- GaNb₄B₂P (P6̄m2): r²SCAN ε2 at 3 eV excluding the intraband (Drude) term 16, ε2 at 5 eV excluding the intraband (Drude) term 13
- SnIn₂Mg₆ (P4₂/mnm): r²SCAN ε2 at 0.5 eV excluding the intraband (Drude) term 146, ε2 at 0.75 eV excluding the intraband (Drude) term 89, ε2 at 1 eV excluding the intraband (Drude) term 58, ε2 at 1.25 eV excluding the intraband (Drude) term 48, ε2 at 1.5 eV excluding the intraband (Drude) term 39, ε2 at 2 eV excluding the intraband (Drude) term 18